compound	symmetry	functional	remark	total energy per atom referenced to the wurtzite (B4) structure [meV atom⁻¹]
rock-salt gallium nitride	-	PET-OMat-S (machine-learned potential)	-	474.1
BeS	P-3m1	r²SCAN+rVV10	-	126.3
BeTe	P42/mnm	DFT (r2SCAN)	-	63.77
rock-salt magnesium selenide	Fm3̄m	MACE-MPA-0 (machine-learned potential)	-	19.65
aluminum nitride (AlN)	R3m	WC	doubtful: it includes the strain energy of another functional's geometry	13.93